With TASK, we obtain for an O vacancy near the interface of Hf0.5Zr0.5O2/SiO2 on Si(001) (2.2 Å into the amorphous SiO2 from interface 4, the lower (001) face of Si against SiO2, at a site bonded to 2 Si) (remark: one site in one model; one charge is only metastable; a nearby site is lower; a lower state of another sort isn't counted; the same calculation in HSE06 missed its lab check) a thermodynamic transition level ε(+2/+1) relative to the Si valence band maximum of -0.84 eV.